1. hydroxylated (101) face of α-cristobalite (SiO2) bearing 4.9 Q³ silanols per nm², etch step (*O)2SiF2 + H2(g) → (*O)SiHF2 + *OH (H2 breaking the Si-O back bond; once the site has reacted with 1 HF), supercell cross-section 1.63 nm²: rev-vdW-DF2//r²SCAN+rVV10 (remark: r2SCAN+rVV10 missed its lab check on barriers) E_a (from the adsorbed state) 2.27 eV, energy of the transition state with respect to the infinitely separated reactants 2.17 eV, reverse barrier height 1.28 eV